Calculated properties

AgMgAsO4 (I-4) was studied in r2SCAN meta-GGA, where its electronic dielectric constant equals 2.86, its vibrational part of the static dielectric constant equals 3.41, its refractive index equals 1.69, its Δn equals 0.010, its optical reflectivity at photon energies below E_g equals 0.066 and its electronic polarisability equals 9.90 Å³ per formula unit.
Electrons in the conduction band of Hg3S2F2 (I213) was studied in HSE06 with spin–orbit coupling, where its peak thermoelectric power factor per relaxation time at 300 K equals 2.4 ×10¹⁰ W/(m K² s), its peak thermoelectric power factor per relaxation time at 600 K equals 6.6 ×10¹⁰ W/(m K² s) and its peak thermoelectric power factor per relaxation time at 900 K equals 12 ×10¹⁰ W/(m K² s).
Within r2SCAN and HSE06, copper germanate (R-3) is found to have a static dielectric constant ε_0 of 4.4.
Holes in Sb2Se2S (R3m) was studied in r2SCAN with spin–orbit coupling (remark: The undoped crystal's own electrons and holes change the coefficient by 10 μV/K or more up to 10¹⁸ per cm³ at 600 K and up to 10¹⁹ at 900 K, and the second set's often at heavier doping and lower temperature too. Those values hang on the gap, and on giving electrons and holes the same relaxation time. r2SCAN usually makes a gap too narrow. HSE06 gives these bands a gap of 0.55 eV), where its Seebeck coefficient (1e+18 cm⁻³ doping, 900 K) equals 35 μV K⁻¹, its Seebeck coefficient (1e+19 cm⁻³ doping, 900 K) equals 272 μV K⁻¹, its Seebeck coefficient (1e+20 cm⁻³ doping, 900 K) equals 317 μV K⁻¹ and its Seebeck coefficient (1e+21 cm⁻³ doping, 900 K) equals 142 μV K⁻¹.
La3CuGeS7 (P63) was studied in r2SCAN meta-GGA, where its avg. on-site spring constant k of La equals 114 N/m, its avg. on-site spring constant k of Cu equals 98 N/m, its avg. on-site spring constant k of Ge equals 266 N/m and its avg. on-site spring constant k of S equals 120 N/m.
Sn2GeSi (I-42d) was studied in r2SCAN meta-GGA, where its c_v at 298 K equals 0.272 J g⁻¹ K⁻¹.
AgCrF4 (P21/c) was studied in r2SCAN+U, where its maximum phonon frequency equals 657 1/cm, its maximum longitudinal phonon frequency at the Gamma point equals 650 1/cm, its average phonon frequency equals 271 1/cm, its Debye temperature Θ_D based on the mean phonon frequency ⟨ω⟩ equals 521 K, its largest gap in the vibrational density of states (VDOS) equals 0 1/cm and its vibrational energy at 0 K equals 50.5 meV per atom.
Within r2SCAN with spin–orbit coupling, Ca3As2P (P-62m) (remark: The undoped crystal's own electrons and holes change the coefficient by 10 μV/K or more up to 10¹⁹ per cm³ at 300 K, up to 10²⁰ at 600 K and up to 10²⁰ at 900 K, and the second set's often at heavier doping and lower temperature too. Those values, of which some even have their sign reversed, hang on the gap, and on giving electrons and holes the same relaxation time. r2SCAN usually makes a gap too narrow. HSE06 gives these bands a gap of 0.37 eV) is found to have an intrinsic electrical conductivity in the a direction divided by the relaxation time at 300 K of 0.12 ×10¹⁸ per Ω m s, an intrinsic electrical conductivity in the a direction divided by the relaxation time at 600 K of 0.74 ×10¹⁸ per Ω m s, an intrinsic electrical conductivity in the a direction divided by the relaxation time at 900 K of 1.8 ×10¹⁸ per Ω m s, a ratio of c-axis electrical conductivity to relaxation time at 300 K without doping of 1.1 ×10¹⁸ per Ω m s, a ratio of c-axis electrical conductivity to relaxation time at 600 K without doping of 7.3 ×10¹⁸ per Ω m s and a ratio of c-axis electrical conductivity to relaxation time at 900 K without doping of 18 ×10¹⁸ per Ω m s.
cadmium manganite (I41/amd) was studied in r2SCAN+U and HSE06, where its ν of the strongest IR band equals 476 1/cm, its intensity of the strongest IR band equals 2730 km/mol, its total IR intensity equals 4756 km/mol and its highest infrared-active longitudinal optical mode frequency equals 702 1/cm.
BaSeF6 (R-3m) was studied in r2SCAN meta-GGA (remark: has imaginary modes), where its lowest phonon frequency ω_min (imaginary shown as negative) equals -143 1/cm and its maximum phonon frequency equals 557 1/cm.
Sr2PrSbO6 (P21/c) (at 600 K) was studied in r2SCAN meta-GGA, where its lattice contribution to the thermal conductivity equals 1.5 W/m·K, its lattice thermal conductivity κ_pure of isotopically pure material equals 1.5 W/m·K, its κ_lat (grain size 100 nm) equals 1.4 W/m·K, its lattice thermal diffusivity equals 0.57 mm²/s, its volumetric heat capacity at constant volume equals 2.62 MJ/(m³ K) and its heat-capacity-weighted anharmonic phonon linewidth as a percentage of frequency equals 7.2.
BaNp(PO4)2 (C2/c) was studied in r2SCAN and HSE06, where its ν of the strongest IR band equals 975 1/cm, its intensity of the strongest IR band equals 2096 km/mol, its total IR intensity equals 9449 km/mol and its highest infrared-active longitudinal optical mode frequency equals 1147 1/cm.
Within HSE06 with spin–orbit coupling, electrons in RbK2PdF5 (P4/mbm) (remark: The electrons are so heavy that they may hop rather than move in bands, which the calculation assumes) is found to have a Seebeck coefficient (1e+18 cm⁻³ doping, 600 K) of -813 μV K⁻¹, a Seebeck coefficient (1e+19 cm⁻³ doping, 600 K) of -614 μV K⁻¹, a Seebeck coefficient (1e+20 cm⁻³ doping, 600 K) of -416 μV K⁻¹ and a Seebeck coefficient (1e+21 cm⁻³ doping, 600 K) of -211 μV K⁻¹.
Within r2SCAN+U, NiUO4 (Imma) is found to have a c_v at 298 K of 0.332 J g⁻¹ K⁻¹.
ZnBe2Se3 (Cc) (at 600 K) was studied in r2SCAN meta-GGA, where its median free path ℓ of the phonons that carry heat equals 82 nm, its median heat-carrier speed equals 2.7 km/s and its median relaxation time of heat-carrying phonons equals 29 ps.
Within r2SCAN+rVV10, ZnIn2Te2Se2 (P1) (at 600 K) is found to have a lattice thermal conductivity (κ_l) along [100] of 1.8 W/m·K, a lattice thermal conductivity along [010] of 2.0 W/m·K and a lattice thermal conductivity along the c axis of 2.2 W/m·K.